Compound	Space group	Case	observed	Method	Remark	Result
RbCaCl₃(112̄0) surface	R3c	slab thickness = 15.1 Å	-	PBEsol+D3	doubtful: it includes the strain energy of another functional's geometry	surface energy per unit area 0.44 J/m²
Sc₃SnN₂	P6₃/mmc	carbon on the nitrogen site, substitution level 1/12	-	DFT (LDA)	doubtful: it includes the strain energy of another functional's geometry	substitution energy E_sub 3.44 eV
TaRhCoZn	F4̄3m	-	-	DFT-PBEsol	-	magnetic moment per atom 0.16 μB/atom
Nb₈Mo₆IrRu	Fmmm	-	-	PET-OMAD-S (machine-learned potential)	-	Voigt–Reuss–Hill shear modulus 76.51 GPa; Young's modulus E in the Hill approximation 205.1 GPa; largest normal-mode wavenumber at the simulation cell's Brillouin-zone center 251.9 1/cm; energy relative to the composition-weighted average of Nb₄Mo₃Ru and Nb₄Mo₃Ir in their Pmmm forms -0.361 meV atom⁻¹; Hill-averaged Poisson ratio 0.341; longitudinal acoustic velocity (polycrystalline average) 5.520 km/s
HfCoNi₄	F4̄3m	neutral hafnium vacancy, simulation box of 24 atoms	-	PBEsol+DMFT	-	largest screened d-shell local moment in the paramagnetic phase 1.622 μ_B; largest equal-time local magnetic moment of any d shell 1.855 μ_B
Rb₂MgCrH₆	P3̄m1	-	-	r2SCANh	-	magnetic moment per atom 0.20 μB/atom
NbSe2	P63/mmc	Ca substituting for Nb (site 2 of 2), 1 in 12	-	MACE-MPA-0 (machine-learned potential)	doubtful: it includes the strain energy of another functional's geometry	substitution energy E_sub 0.24 eV
AlGa4P2As3	Cm	-	-	WC	-	directionally averaged hole effective mass (harmonic mean) 0.291 m0
Hf₃PtS₄Te₄	P2/m	neutral sulfur self-interstitial, simulation box of 24 atoms	-	DFT (LDA)	-	mean density of states in a window of roughly ±0.4 eV centred on EF 0.269 states/eV per atom
PtNiC₆N₆	Fm3̄m	-	-	PBEsol+DMFT	-	largest screened d-shell local moment in the paramagnetic phase 1.763 μ_B; largest equal-time local magnetic moment of any d shell 1.845 μ_B
Cu3Au-type MnNi₃	-	-	ordered moment = 3.18 μB (powder, for Mn, ordered, W = 0.905, neutron diffraction)	BEEF-vdW	-	mean density of states in a window of roughly ±0.4 eV centred on EF 1.062 states/eV per atom; spin polarization around the Fermi energy -0.20 %; largest local spin magnetic moment μ_spin 3.306 μ_B
Li₄Al₂GaBSe₈	C2	-	-	DFT (LDA)	doubtful: it includes the strain energy of another functional's geometry	energy relative to the composition-weighted average of Li₂AlBSe₄ and Li₂AlGaSe₄ in their I4̄ forms 7.774 meV atom⁻¹
CaIn2Ir4Sn4	-	(001) film, about 14 Å thick (on the ordered crystal's own axes)	-	HSE12	-	mean density of states in a window of roughly ±0.2 eV centred on EF 0.346 states/eV per atom
SbP	P1̄	two-dimensional crystal, 2-layer	-	rVV10	-	mean density of states in a window of roughly ±0.2 eV centred on EF 0.145 states/eV per atom
Ca₂Ru₂O₇	Imma	neutral ruthenium vacancy (site 1 of 2), simulation box of 44 atoms	-	HISS	-	net spin magnetization integrated over the cell 8 μ_B; largest local spin magnetic moment μ_spin 1.994 μ_B
Ti4CN3	Cmmm	F substituting for N (site 1 of 2), 8.33% F	-	mBEEF	-	mean density of states in a window of roughly ±0.4 eV centred on EF 0.369 states/eV per atom
WAu(110) surface	Pm3̄m	slab thickness = 4.5 Å	-	DFT-r2SCAN	-	mean density of states in a window of roughly ±0.2 eV centred on EF 1.338 states/eV per atom
CoS2	Pa-3	neutral Co-on-S antisite, 24-atom cell	-	DFT-r2SCAN	doubtful: the average over energy may be far from the value at the Fermi level itself, and can even change the other way	spin polarization around the Fermi energy 66.32 %
Ti3Rh	Cmcm	-	-	DFT-PBEsol	-	cell volume per atom 15.2 Å^3/atom
YPd₅Ga	P4/mmm	-	-	DFT-r2SCAN	-	lattice constant a 4.085 Å; c-axis lattice parameter 7.066 Å
Pd₄Ag₃	I4/mmm	-	-	rev-vdW-DF2	-	mean density of states in a window of roughly ±0.2 eV centred on EF 0.931 states/eV per atom
TiRuNiPt	Pmmm	-	-	MACE-MPA-0 (machine-learned potential)	-	cell volume per atom 13.9 Å^3/atom
NiAs-type TiS	-	zirconium on the titanium site, substitution level 1/18	-	DFT-PBEsol	-	mean density of states in a window of roughly ±0.4 eV centred on EF 0.557 states/eV per atom
In₃Al₂PAs₄	Imm2	tin on the arsenic site (site 4 of 4), substitution level 1/20	-	HSE12	-	calculated widest gap in the density of states around EF 0.883 eV; largest local spin magnetic moment μ_spin 0.157 μ_B